[PBE0-D3(BJ)] gas-phase reaction MoBr3 → MoBr2 + Br: d_reactant(Mo-Br), leaving ligand = 2.381 Å, total Wiberg-Mayer bond index to the leaving ligand = 1.00, inverse compliance constant of the breaking bond = 226 N/m, atoms-in-molecules (AIM) charge on the leaving ligand in the reactant = -0.46 e, D_e (frozen fragment geometries) = 340 kJ mol⁻¹
[PBE0-D3(BJ)] gas-phase reaction MoOBr3 → MoOBr2 + Br: d_reactant(Mo-Br), leaving ligand = 2.392 Å, total Wiberg-Mayer bond index to the leaving ligand = 0.94, inverse compliance constant of the breaking bond = 227 N/m, atoms-in-molecules (AIM) charge on the leaving ligand in the reactant = -0.43 e, D_e (frozen fragment geometries) = 344 kJ mol⁻¹